Computed values

DFT-r2SCAN gives F on O's site in amorphous InGaZnO4 (at an O site originally bonded to Ga at 1.83 Å, In at 2.11 Å, In at 2.18 Å, In at 2.27 Å) (remark: a learned potential made the glass; not checked against measurements; one site in one model) a reaction energy of filling the O vacancy (negative if favourable) (from ½F2, charge 0 when empty and +1 when filled, Fermi level at the conduction band minimum) of -4.86 eV and a reaction energy of filling the O vacancy (negative if favourable) (from ½F2, charge +2 when empty and +1 when filled, Fermi level at the conduction band minimum) of -4.98 eV. HISS predicts that F on O's site in amorphous In-Ga-Zn oxide (In:Ga:Zn = 1:4:1) (at an O site originally bonded to Ga at 1.81 Å, Ga at 1.87 Å, Zn at 1.94 Å) (remark: a learned potential made the glass; not checked against measurements; one site in one model) has a reaction energy of filling the O vacancy (negative if favourable) (from ½F2, charge 0 when empty and +1 when filled, Fermi level at the conduction band minimum) of -3.65 eV and a reaction energy of filling the O vacancy (negative if favourable) (from ½F2, charge +2 when empty and +1 when filled, Fermi level at the conduction band minimum) of -4.67 eV.